DFT results

[PBE] ordered In0.5Ga0.5N (010) surface [Pmc2_1], 17.5 Å thin film (remark: doubtful: it includes the strain energy of another functional's geometry): surface energy = 1.47 J/m²